Crystal & Space group & Method & Result & experiment \\
\hline
C$_4$H$_2$ON$_3$ClF$_6$ & P$\bar{1}$ & r²SCAN+D4 & calculated density 2.06 g/cm3; signed distance to the hull of all other phases (positive above) 301 meV per atom & - \\
CuNi$_3$O$_6$ & P$\bar{1}$ & r2SCAN & calculated density 5.47 g/cm3; signed distance to the hull of all other phases (positive above) 27 meV per atom; cohesive energy 4.44 eV per atom; density of states at the Fermi energy 0.16 per eV per atom & - \\
FeB-type manganese monoboride & - & r2SCAN & calculated density 6.56 g/cm3; signed distance to the hull of all other phases (positive above) -81 meV per atom; cohesive energy 5.18 eV per atom; density of states at the Fermi energy 0.19 per eV per atom & density 6.2 g/cm³ (288 K) \\
Ga2GeS & I-42d & r2SCAN & calculated density 4.59 g/cm3; signed distance to the hull of all other phases (positive above) 9 meV per atom; cohesive energy 3.50 eV per atom & - \\
thallium(III) sulfide & Cc & r²SCAN+rVV10 & calculated density 6.50 g/cm3; signed distance to the hull of all other phases (positive above) 8 meV per atom; cohesive energy 3.05 eV per atom & - \\
TlFeF$_6$ & R$\bar{3}$ & r²SCAN+U & calculated density 5.58 g/cm3; signed distance to the hull of all other phases (positive above) 25 meV per atom & - \\
cobalt titanate & R$\bar{3}$ & r²SCAN+U & calculated density 4.97 g/cm3; signed distance to the hull of all other phases (positive above) -1 meV per atom & density 5 g/cm³ (rhombohedral, 298 K) \\
Sr3SiO & Pnma & r²SCAN+rVV10 & calculated density 4.02 g/cm3; signed distance to the hull of all other phases (positive above) -24 meV per atom; cohesive energy 4.23 eV per atom & - \\
SrCa(O$_2$)$_2$ & P4/mmm & r2SCAN & calculated density 4.08 g/cm3; cohesive energy 4.57 eV per atom & - \\
La$_3$ScO$_6$ & Ia$\bar{3}$ & r2SCAN & calculated density 5.57 g/cm3; cohesive energy 6.93 eV per atom & - \\
Zr$_5$CuSn$_3$ & P6$_3$/mcm & r2SCAN & calculated density 7.64 g/cm3; signed distance to the hull of all other phases (positive above) -16 meV per atom; cohesive energy 5.25 eV per atom; density of states at the Fermi energy 0.75 per eV per atom & - \\
KSc2F7 & Cmmm & r²SCAN+rVV10 & calculated density 3.15 g/cm3; signed distance to the hull of all other phases (positive above) -10 meV per atom; cohesive energy 5.66 eV per atom & - \\
BaMg$_2$S$_3$ & Cmcm & r2SCAN & calculated density 2.97 g/cm3; signed distance to the hull of all other phases (positive above) 202 meV per atom & - \\
VBO$_4$ & I$\bar{4}$ & r²SCAN+rVV10 & calculated density 2.62 g/cm3; signed distance to the hull of all other phases (positive above) 39 meV per atom; cohesive energy 6.27 eV per atom & - \\
Cu$_2$MgO$_2$ & I4$_1$/amd & r2SCAN & calculated density 5.31 g/cm3; signed distance to the hull of all other phases (positive above) 265 meV per atom; cohesive energy 4.27 eV per atom & - \\
Ba$_2$Mg$_3$H$_{10}$ & C2/m & r²SCAN+rVV10 & calculated density 3.16 g/cm3; signed distance to the hull of all other phases (positive above) -2 meV per atom; cohesive energy 2.71 eV per atom & - \\